Computed values

Cr1 Ho3 O6 (R$\bar{3}$) by r2SCAN+U -> volume 13.2 Å^3/atom
Au2 Mn2 O5 (R$\bar{3}$m) by r2SCAN+U -> volume 12.7 Å^3/atom
Ag5 Hg1 Ti1 (P4/nmm) by r2SCAN -> volume 17.7 Å^3/atom
B1 Li2 N1 O1 (Pmmn) by HSE06 -> calculated band gap 4.91 eV
Cr1 Ga1 N1 V1 (Pnma) by r2SCAN -> net magnetic moment μ 0.00 μ_B/atom
Cd2 Hg1 Pt3 (P4/nmm) by r2SCAN -> formation energy from the elements -0.24 eV atom⁻¹
CuMgFeO3 (P21/c) by r2SCAN+U -> formation energy from the elements -1.85 eV atom⁻¹
Ge1 Pt3 Se5 (Cm) by r2SCAN+rVV10 -> net magnetic moment μ 0.00 μ_B/atom
Co1 Fe6 Ga1 Rh2 Ru2 (P2/m) by r2SCAN -> volume 12.9 Å^3/atom
monoclinic LiVO$_{3}$ by r2SCAN -> formation energy from the elements -2.53 eV atom⁻¹
Al1 Pd1 Sc1 Te5 (P3m1) by r2SCAN+rVV10 -> calculated density 5.83 g/cm3, formation energy ΔE$_{cp}$ relative to the most competing phases 49 meV/atom, cohesive energy (E$_{coh}$) 3.81 eV atom⁻¹
Ba1 Gd1 O1 (P4/mmm) by r2SCAN -> net magnetic moment μ 0.00 μ_B/atom
Ba2Mn3Sb2O2 (I4/mmm) by r2SCAN (remark: not an altermagnet) -> spin polarisation of the current along its most favourable direction 0.00 %, largest altermagnetic band splitting 0.00 eV, mean altermagnetic spin-splitting energy ⟨ΔE⟩ 0.000 eV
Ba5 Ni1 O2 (P$\bar{3}$m1) by r2SCAN (remark: the magnetic order is undecided) -> largest local moment 0.39 Bohr magnetons, magnetization 0.00 T, modulus of the electron spin polarization P(E$_{F}$) 61 %
F8 Sn1 Zr1 (P4$_{2}$/m) by HSE06 -> calculated band gap 7.70 eV
Ni1 Si1 V1 (P$\bar{6}$2m) by a learned potential, on a structure that the potential relaxed and DFT didn't -> volume of the MLFF-optimized structure without DFT optimization 12.11 Å^3/atom, ΔE$_{f}$ with both energy and relaxation from an ML potential instead of DFT -0.540 eV atom⁻¹, MLP-predicted formation energy with respect to competing phases for a structure relaxed by the MLP only, without DFT 38 meV/atom
Ag1 Ca1 F4 (I4/mcm) by HSE06 -> volume 13.9 Å^3/atom
Be1 Co2 Hf1 (Fm$\bar{3}$m) by r2SCAN -> calculated density 10.32 g/cm3, formation energy ΔE$_{cp}$ relative to the most competing phases 155 meV/atom, cohesive energy (E$_{coh}$) 5.10 eV atom⁻¹, Fermi-level density of states 0.30 per eV per atom
Na3VH6 (P21/c), (101) surface by r2SCAN+rVV10 -> surface energy γ 0.42 J m⁻²
Al1 Bi1 F4 Se2 (P2$_{1}$/c) by r2SCAN+rVV10 -> net magnetic moment μ 0.00 μ_B/atom
Cs2 Cu3 F12 Li1 (R$\bar{3}$m) by r2SCAN+U -> net magnetic moment μ 0.00 μ_B/atom
Hf2 Mn5 Mo3 Zr2 (P$\bar{6}$m2) by r2SCAN -> shear modulus of elasticity 70 GPa, E 175 GPa
Bi2 Cd1 In1 Sr1 (10$\bar{1}$4) surface (R$\bar{3}$m) by r2SCAN -> surface energy γ 0.40 J m⁻²
Ba5 Nb5 O14 (P2/m) by r2SCAN -> shear modulus of elasticity 90 GPa, E 227 GPa